DFT results

LAK gives the Va(Mg)× defect (site 4 of 7) in Mg₁₄NiSn in Amm2, orthorhombic (32-site supercell) an average DOS within approximately ±0.4 eV of the Fermi level of 0.369 states/eV per atom.
BEEF-vdW predicts that the Arᵢ× defect in SrPd₂In in P6₃/mmc, hexagonal (32-site supercell) has an average DOS within approximately ±0.4 eV of the Fermi level of 0.451 states/eV per atom.
HSE06 gives the Va(C)× defect (site 4 of 4) in Hf₄Zr₃C₇ in R-3m, rhombohedral (42-site supercell) an average DOS within approximately ±0.4 eV of the Fermi level of 0.108 states/eV per atom.
WC gives Mo substituting for V in CaPd3V4O12 in Im-3 (1 in 8) an average DOS within approximately ±0.4 eV of the Fermi level of 0.478 states/eV per atom, a DOS spin polarization near EF of 41.50 %, a total spin magnetic moment of the cell of 7.308 μ_B and a largest local spin magnetic moment μ_spin of 0.988 μ_B.